Compound; Symmetry; Theory; Result
tetragonal YPd4In3; P4/mmm, tetragonal; r2SCAN; volume 18 Å³/atom
orthorhombic Y(CN2)F; Cmcm, orthorhombic; r2SCAN; energy of formation -1.9 eV/atom